Computed values

According to LAK, Co3Rh [No. 187] has a D(E) averaged from about 0.4 eV below to about 0.4 eV above EF of 0.736 states/eV per atom, a spin polarization near the Fermi level of -58.15 % and a maximum site-projected spin moment of 1.983 μ_B.